## BaZnF4 in Cmc21
revPBE results
ε(0): 15.5

## BaNd2Ti3O10 in P2_1/m
r²SCAN+rVV10 results
remark: it relaxed far from the starting structure
ε(0): 61.7
expt.: BaNd2Ti3O10 (phase not stated): static permittivity = 60 (ceramic, at 4.2 GHz)